{"formula": "CdMgO₄Zn₂", "sg": "No. 1", "xc": "PBE+D3(BJ)", "remark": "doubtful: it includes the strain energy of another functional's geometry", "total-energy difference E − E(ordered Amm2) [meV per atom]": -5.320}
{"formula": "CN₂Ta₃", "sg": "No. 46", "xc": "MS2", "remark": "doubtful: it includes the strain energy of another functional's geometry", "total-energy difference E − E(ordered Amm2) [meV per atom]": -5.937}
{"formula": "KLaTi2O6", "sg": "P4/mmm", "xc": "PBE", "total-energy difference E − E(ordered Amm2) [meV per atom]": 20.68}
{"formula": "Al₃As₄B", "sg": "No. 215", "xc": "PET-OMat-S (machine-learned potential)", "total-energy difference E − E(ordered Amm2) [meV per atom]": -24.54}
{"formula": "Ga4NPAs2", "sg": "Amm2", "case": "Imm2 order with 50% unlike pairs", "xc": "PET-OMat-S (machine-learned potential)", "total-energy difference E − E(ordered Amm2) [meV per atom]": -0.383}
{"formula": "CN₂NbTa₂", "sg": "No. 8", "xc": "revTPSS", "remark": "doubtful: it includes the strain energy of another functional's geometry", "total-energy difference E − E(ordered Amm2) [meV per atom]": -3.607}
{"formula": "MgCd2ZnSe4", "sg": "Imm2", "xc": "PBE+D3(BJ)", "total-energy difference E − E(ordered Amm2) [meV per atom]": 5.056}
{"formula": "AlIn₃N₂P₂", "sg": "No. 8", "xc": "LDA", "remark": "doubtful: it includes the strain energy of another functional's geometry", "total-energy difference E − E(ordered Amm2) [meV per atom]": 25.97}